At the r²SCAN level, an O atom (bonded to 2 In, 1 Ga and 1 Zn at 2.05 to 2.19 Å) in a-InGaZnO4 (defect-free, quenched sample 3) (remark: such values missed their lab check; a learned potential made the glass) shows a ¹⁷O quadrupole coupling C_Q (eQV_zz/h) of -1.43 MHz and an EFG tensor asymmetry of 0.80.